- carbon (C) (#227), Sn–B complex (Sn_C–B_C), charge 0, spin 1/2, about C3v symmetry, nucleus: C with 4 C at 1.51 to 1.56 Å, 4.37 Å from the atom with the most spin, mean of 3 alike: hybrid DFT (HSE06) smallest-magnitude principal value of the ¹³C hyperfine tensor 2.33 MHz, ¹³C hyperfine principal value A_2 (intermediate in magnitude) 2.51 MHz, A(¹³C) principal value (largest in magnitude) 7.09 MHz, core spin-polarisation contribution to the ¹³C Fermi contact term -1.33 MHz
- alpha-quartz germania (#152), H–Y complex (H_i–Y_Ge), charge +1, spin 1/2, about C1 symmetry, nucleus: H with 1 O at 0.99 Å, part of the defect, 2.55 Å from the atom with the most spin: DD-PBE0 on HSE06 geometries (remark: a lower, rearranged state exists) A_iso(¹H) 0.08 MHz, T(¹H) (A∥ = A_iso + 2T) 4.21 MHz, Voronoi spin population of the atom -0.001 electrons
- gallium antimonide (GaSb) (#216), Cu interstitial at the Ga-core 30° Shockley partial dislocation, Burgers vector 1/6⟨112⟩, line along ⟨110⟩, glide plane (111), core structure: glide set, with its core atoms paired along the line, one defect per 17.3 Å of line: HSE06 on r2SCAN geometries (remark: not checked against measurements; includes the potential of a charged line, which depends on the cell; an electronic state is unsure) charge transition level ε(+1/-1) at the dislocation core, relative to the bulk VBM 0.63 eV
- isolated Zn adatom on Zr(0001): transition-state theory on r2SCAN+rVV10 with PBEsol's prefactor (remark: this method missed its lab check on barriers; the slab's magnetism may be an artefact) adatom hop rate per path along the easy diffusion direction at 25 °C 1e+09 s⁻¹, adatom hop rate per path along the easy diffusion direction at 100 °C 4.8e+09 s⁻¹, adatom hop rate per path along the easy diffusion direction at 250 °C 2.8e+10 s⁻¹, adatom hop rate per path along the easy diffusion direction at 400 °C 7.3e+10 s⁻¹